Calculations on a substitutional arsenic impurity at the sulfur site (site 1 of 3) in a sheet of TaSn₂S₃Se₃ (1 in 9) with SevenNet-l3i5 (machine-learned potential) yield a substitution energy of 1.0 eV. Calculations on Sn₃ZnO₄ in Amm2 with PBE+D3(BJ) yield a unit-cell parameter a of 3.970 angstrom, a unit-cell edge length b of 7.454 angstrom, a c of 9.420 angstrom, a D_calc of 5.784 g/cm³, a mean NN distance of 2.114 angstrom and an average spacing between adjacent layers of 4.710 angstrom. Calculations on a (010)-oriented surface of ordered Mg₀.₂₅Cd₀.₂₅Zn₀.₅O in Amm2 (4.0 Å film) with PBE+D4 (remark: doubtful: it includes the strain energy of another functional's geometry) yield a specific surface energy of 2.6 J m⁻². Calculations on α′-CoFe with AM05 yield a total magnetic moment per atom of 2.3 μB/atom. When it is measured, the saturation moment per atom is 2.4 μB (nearly complete atomic order).